Calculated properties

We ran DFT-r2SCAN on ZnSe (F-43m) with 6.25% of the Se atoms replaced by P (1.4×10²¹ cm⁻³) (periodic charge-neutral doping, pristine r2SCAN lattice constants, SOC not included) (remark: not checked against measurements) and found that its band velocity relative to the undoped band's (corrected for the array's band folding, at the Fermi surface) is 1.02, its spectral weight kept by the unfolded band (at the Fermi surface) is 71 %, its share of the band on P (at the Fermi surface) is 15 % and its share of the band on the replaced atom before doping (at the Fermi surface) is 4.8 %.
When tetragonal (P42/nmc) HfO2 with Y on 6.25% of the cation sites and W on 3.12% of the cation sites (stress-free, one quasi-random Hf29Y2WO64 cell) is calculated with DFT-PBEsol (remark: not checked against measurements; the tetragonal cell has distorted in this method), the shortest edge of the pseudocubic cell is 5.089 Å, the middle edge of the pseudocubic cell is 5.105 Å and the longest edge of the pseudocubic cell is 5.115 Å.
When substitutional Au on the Mg site (Au_Mg) in MgO (magnesium oxide) (overall spin moment 1 μB when the defect charge is 0, 0 μB when it is -1) is calculated with DFT-HSE06 (remark: such values missed their lab check), the emission width at 0 K (electron capture at charge 0) is 0.73 eV and the emission width at 0 K (hole capture at charge -1) is 0.67 eV.
When the etch step HCl(g) → Cl (on 1 Al) + H (on 1 O), with the surface's O-Al and O-Al parted (HCl splitting its H-Cl bond, starting over Al and O) on a-Al2O3 surface at a coverage of 7.2 F nm⁻² (1.11 nm² supercell) is calculated with r²SCAN+rVV10 (remark: one patch of a glass that a learned potential made; the surface is metastable, as it has a lower form), the Cl-H distance at the transition state (a bond that the reaction breaks) is 1.45 Å and the lower bound on the transition state's imaginary frequency is 509 cm-1.